First-principles data

Calculations on a Sc-on-Mo substitution in MoSi₂ (space group I4/mmm) (chemical potentials bounded by the elemental phases or spontaneous vacancy formation, competing compounds not considered) with optB86b-vdW on r2SCAN geometries (remark: not checked against measurements; may not be converged with the cell's size) yield a heat of solution of bulk scandium at the Mo-rich limit of 1.44 eV and a heat of solution of bulk scandium at the Si-rich limit of 0.06 eV.

With LAK on r2SCAN geometries, we obtain for an In atom (bonded to 6 O; 2.88 Å from the defect) at interstitial H (charge +1; as a hydroxyl; nearest metals In at 2.5 Å, In at 2.5 Å, Ga at 2.5 Å, Ga at 2.5 Å and In at 2.9 Å) in amorphous indium gallium zinc oxide with an atomic ratio of In:Ga:Zn = 2:1:1 (remark: such values missed their lab check, which had only other elements; a learned potential made the glass) an indium-115 quadrupolar coupling C_Q of 219 MHz.

Calculations on vacant N site near the junction of Si₂N₂O with the (001) surface of Si (interface 1, depth 0.4 Å into a-Si₂N₂O, 3 silicon neighbors) with HISS (remark: one site in one model; the same calculation in HSE06 missed its lab check) yield a U_eff = E(q+1) + E(q−1) − 2E(q) at q = 0 of -0.41 eV.

Calculations on the etch step SOCl2(g) → Cl (on 2 Hf) + SOCl (on 2 Hf and 1 O), with the surface's Hf-O parted (SOCl2 breaking its S-Cl bond) on pristine monoclinic HfO₂(001) (surface area of 1.06 nm² per cell) with rev-vdW-DF2//r2SCAN+rVV10 (remark: not checked against measurements; the surface is metastable, as it has a lower form) yield an energy of adsorption before the reaction step (negative if bound) of -1.21 eV and a reaction energy referenced to the separated reactants of -2.72 eV.

Calculations on an Al atom (in C4H10AlO; bonded to O and C, and to 2 O of the surface) of the adsorbed product of the step O-H* + AlMe2(OiPr) → O-AlMe(OiPr)* + CH4 on Ge(100)-(2×1):H,OH with one of each on every dimer and all OH along the same edge of the row (θ = 0.78 nm⁻²) with HSE06 ΔSCF on r2SCAN+rVV10 geometries (remark: not checked against measurements; the product may have lower forms) yield a ΔE_b(Al 2p3/2) relative to the Al site with bonds to O and 2 C in an isolated Me2Al(OiPr) molecule of -1.65 eV.

Calculations on a bilayer of GaSe-type GaInS2 (S-In-Ga-S from the bottom) on SnSe2 in AbC AbbA stacking (stacking sequence read from the bottom up, capital letters denote anions, lattice-matched by strain) with rev-vdW-DF2 (remark: not checked against measurements) yield a computed band gap E_g of 0.64 eV.

With transition-state theory on ωB97M-V//r2SCAN+rVV10, we obtain for the reaction O-SiH2Me* + O3 → O-SiHMe(OOOH)* (oxidant's insertion; following O-H* + SiH3Me → O-SiH2Me* + H2; the grafted Si is bonded to one O of the surface) on OH-terminated α-cristobalite SiO₂(101), 4.9 single SiOH/nm² (A = 1.63 nm² per surface cell) (remark: not checked against measurements; one determinant describes ozone poorly) a log10 of the rate constant in s⁻¹ from the adsorbed state at 300 °C of 6.4 and a log10 of the rate constant in s⁻¹ from the adsorbed state at 400 °C of 7.1.

Calculations on a bilayer of BiTeCl (Te-Bi-Cl from the bottom) sliding from AbC AbC to AbC BcA stacking (site order: bottom to top, uppercase = anion) with r2SCAN+rVV10 (remark: not checked against measurements) yield an unsigned potential step across a free-standing BiTeCl layer on this lattice of 0.980 V, a change in the electrostatic potential step (top vacuum minus bottom vacuum) of 59.4 mV, a half the magnitude of the change in 2D out-of-plane polarization on switching of 0.263 pC/m, an interlayer binding energy, AbC AbC stacking of 12.75 meV Å⁻², a sliding barrier relative to AbC AbC stacking of 20.77 meV per unit cell and a sliding energy barrier per unit area, starting from AbC AbC stacking of 1.330 meV Å⁻².

Calculations on the aqueous oxidation of the In-Sb bond of In(OH)2(H2O)-SbH2 (a cluster model of InSb) by Br2 (3 further explicit waters, etchant at 1 mol/L, multistep oxidation) with ωB97M-V/C-PCM//B3LYP-D4 (remark: this method missed its lab check; no saddle was found, so a constrained structure stands in for it; in ωB97M-V/SMD it lies below a neighboring minimum, so is no barrier from that side; includes the metal's uptake of water; the metal may hold too few waters) yield a G_rel(TS2) at 25 °C (Sb–O bond making, isolated reactants = 0) of -183.1 kJ/mol.

With ωB97M-V//ωB97X-D3(BJ), we obtain for the gas-phase dissociative ionization e⁻ + CrO2(NMe2)2 → CrO(NMe2)2 + O⁺ + 2 e⁻ (remark: not checked against measurements; the double hybrid and the other functionals disagree) a thermochemical threshold at 0 K of 18.34 eV.

With DD-PBE0 on HSE06 geometries, we obtain for N on Si's site next to Se on Si's site in diamond cubic Si (space group Fd-3m) (charge 0, spin 1/2, about C3v symmetry, nucleus: Si with 1 N at 1.83 Å and 3 Si at 2.36 to 2.43 Å, 4.62 Å from the atom with the most spin, mean of 3 alike) (remark: the cell is far too small for this state; sensitive to the k-mesh; rough, as it's sensitive to the k-mesh; the isotropic part lacks core polarization) a ²⁹Si isotropic hyperfine coupling constant of -4.63 MHz and a ²⁹Si dipolar hyperfine coupling T (A∥ = a_iso + 2T) of -1.22 MHz.

Calculations on a freestanding 3.08-nm-thick (111)-oriented thin film of Rh (space group Fm3̄m) (slab of 14 atomic layers, ordered H adlayer (8 atoms/nm²) on the top surface, 300 K, transport along [101̄]) with r²SCAN (remark: not checked against measurements; magnetic here, unlike the bulk, perhaps spuriously; functionals differ widely on its moments) yield a Sharvin conductance per width G_Sh/W at a Fermi-level offset of -0.2 eV of 68.2 G₀/nm, a Sharvin conductance per width G_Sh/W at a Fermi-level offset of -0.1 eV of 67.3 G₀/nm, a Sharvin conductance per width G_Sh/W at a Fermi-level offset of +0.1 eV of 65.9 G₀/nm and a Sharvin conductance per width G_Sh/W at a Fermi-level offset of +0.2 eV of 65.6 G₀/nm.

With PBEsol at r2SCAN's lattice, we obtain for a complex of a Ge-on-Si substitution and a F-on-C substitution in 4H-SiC (space group P6₃mc) (polytype 4H, defect charge -1, local symmetry C1) a F–Si bond length at the defect of 1.659 Å.

Calculations on vacancy-assisted Au migration in RhSi (space group Pnma) (Rh-site species + V_Rh pair, cell setting with b < a < c) with r²SCAN (remark: this method missed its lab check; an upper bound) yield an activation energy for diffusion with a frozen-in vacancy concentration of 2.81 eV.

Calculations on an O vacancy near the interface of HfO2 on Ge(001) (2.4 Å into the amorphous HfO2 from interface 1, the upper (001) face of Ge against HfO2, total charge +1, reaction: H in the O vacancy → the vacancy + H on a nearby anion) with r2SCAN + harmonic transition-state theory (remark: one path at one site in one model; more than one step, with one saddle converged; only H's modes are counted; no tunnelling; not checked against measurements) yield a forward H/D kinetic isotope effect at 125 °C of 1.9, a forward H/D kinetic isotope effect at 400 °C of 1.6, a kinetic isotope effect on the reverse rate constant, k_H/k_D, at 125 °C of 4.8 and a kinetic isotope effect on the reverse rate constant, k_H/k_D, at 400 °C of 2.7.

With HSE06 on r2SCAN+rVV10 geometries, we obtain for P42/nmc tetragonal Hf₀.₂₅Zr₀.₇₅O₂, Y on 12.5% of cation sites, compensating O vacancies on 3.12% of O sites (0 GPa, Zr₂₁Hf₇Y₄O₆₂ quasirandom supercell, single configuration) (remark: not checked against measurements; a more distorted form of the stress-free polar phase is lower) a highest occupied electronic level measured from that of the polar Pca2_1 structure, with energies lined up at the anions of -0.06 eV and a conduction-band offset relative to the polar Pca21 phase (anion-aligned) of 0.36 eV.